RPBE//r²SCAN+rVV10 gives the reaction Cu(NMe2)* + Cl* + HNMe2(g) → Cu(NMe2)2* + HCl(g) at a top Cu atom (originally bonded to 4 Cl) on (001) CuCl₂ surface (1.67 nm² slab cell) (remark: not checked against measurements; a lower magnetic state may exist; a state may be metastable; another spin state is close in energy; its electronic state is in doubt) a reaction energy of the ligand's uptake of 1.23 eV.

r²SCAN+rVV10 gives the reaction H2O(g) → O(surface) + H2(g) on Ta(110) slab, initially bare, with O surface coverage of 1.1 atoms per square nanometre (0.92 nm² slab cell) (remark: this method missed its lab check) a mean reaction energy (from zero up to this coverage) of -2.86 eV.